LAK on r2SCAN geometries predicts that an O atom (bonded to 3 In; 2.21 Å from the defect) at an O vacancy (charge 0; the missing O was bonded to 3 In and 1 Zn; nearest metals In at 1.5 Å, In at 2.0 Å, Zn at 2.8 Å, In at 2.8 Å and In at 3.3 Å) in low-density amorphous InGaZnO4 (5.24 g/cm³) (remark: such values missed their lab check; a learned potential made the glass) has a quadrupole coupling C_Q of ¹⁷O of -3.43 MHz.